Simulation summary

Task: estimate the r²SCAN result for eskolaite (Cr2O3) (remark: without LO-TO splitting).
Answer: top optical phonon 671 cm-1